Computed values

At the HSE06 hybrid DFT level, interstitial Ti in zinc-blende GaAs (F-43m) (net spin 2 μB at charge +2 and 3 μB at charge +1) (remark: such energies were too low in their lab check) shows a vertical emission energy if radiative (electron capture at charge +2) of 0.65 eV, a vertical photoionization energy (electron release from charge +1) of 0.87 eV, a vertical emission energy if radiative (hole capture at charge +1) of 0.48 eV and a vertical photoionization energy (hole release from charge +2) of 0.70 eV.